tetragonal Tl2SnPbI6 (P4/mmm); PET-MAD-S 1.6 (machine-learned potential) (remark: without LO-TO splitting); maximum zone-center phonon frequency (no LO-TO splitting) 131 1/cm
monoclinic ordered Ca0.5Sr0.5O2 (C2/m); MACE-MPA-0+D3(BJ) (machine-learned potential); bulk modulus B 91 GPa
tetragonal ordered MgS0.5Te0.5 (P4/mmm), at 4 GPa; MACE-MPA-0 (machine-learned potential); mean atomic volume 21.1 Å^3/atom
Ca2MgPbGe2 (P-4m2); DFT (PBE); mean atomic volume 28.9 Å^3/atom
trigonal GaAl5N3P3 (P3m1); DFT (r2SCAN); mean atomic volume 15.0 Å^3/atom
monoclinic MoVSn2Se8 (Pm), (001) in-plane biaxial strain of +1.6%; DFT (LDA); density of states within about 0.4 eV of the Fermi energy 0.445 states/eV per atom
In2Ga2AlSb5 (C222); DFT (r2SCAN); ΔEf -0.22 eV atom⁻¹
orthorhombic ordered Ba0.5Sr0.5SnSe3 (Imm2); HSEsol; calculated Eg 0.22 eV
cubic PbCl2 (Fm-3m); DFT (PBEsol) (remark: doubtful); average electron effective mass 0.45 mₑ
tetragonal TeI2 (P42/mnm); r²SCAN+D3(BJ); mean atomic volume 49.0 Å^3/atom
monoclinic TiSiO4 (P2), under uniaxial strain of -2.4% in the [010] direction; DFT (r2SCAN); mean atomic volume 15.9 Å^3/atom
rhombohedral ordered Sc0.75Al0.25N (R-3m); DFT (PBEsol); arithmetic mean of the Voigt and Reuss shear moduli 157.9 GPa; aggregate Young's modulus Y (VRH) 382.8 GPa; C11 443.6 GPa; C12 122.1 GPa; C13 98.20 GPa; C33 471.9 GPa
orthorhombic KBiHf2O6 (Amm2); revPBE (remark: doubtful); average electron effective mass 1.20 mₑ
trigonal GeSn5 (P3m1), uniaxial [0001] strain of -4.5%, laterally clamped; PET-OMAD-S (machine-learned potential); E(ε) − E(0) 16.16 meV per atom; axial stress under uniaxial loading (tensile positive) -3.556 GPa
monoclinic MgSiSe3 (Cm), at 1.5 GPa; DFT (r2SCAN); calculated Eg 1.11 eV
tetragonal CdSn3O4 (P4mm); HSE06@PBE; calculated lowest direct band-gap energy E_dir 1.806 eV
Cu3CSe (Amm2); DFT (PBE); ΔEf 0.52 eV atom⁻¹
tetragonal ordered Sn0.25Si0.25Ge0.5 (P-4m2); hybrid DFT (HSE06) (remark: doubtful: the step to a band edge, which was taken from another method's bands, may not hold here); calculated Eg 0.72 eV
tetragonal Ca3Zr3Sn2C2 (P-4m2), (100) in-plane biaxial strain of -1%; DFT (PBEsol); mean atomic volume 20.2 Å^3/atom
tetragonal Zn3Sb2 (P42/nmc); DFT (r2SCAN); density of states within about 0.4 eV of the Fermi energy 0.090 states/eV per atom
monoclinic ordered InP0.4As0.6 (Cm); PET-OMat-S (machine-learned potential); lowest optical phonon frequency at Γ (imaginary shown as negative) 48.92 1/cm
Hf3TiNb2N6 (C2/m), +1.5% uniaxial strain along [001]; PET-OMat-S (machine-learned potential); mean atomic volume 11.2 Å^3/atom
monoclinic Pt2NiIn (C2/m); DFT (LDA); density of states within about 0.2 eV of the Fermi energy 0.722 states/eV per atom; average Fermi velocity 4.128 10⁵ m/s
tetragonal AlGa2Sb3 (I-4m2); DFT (r2SCAN); directional harmonic mean hole mass ⟨1/mh*⟩⁻¹ 0.116 mₑ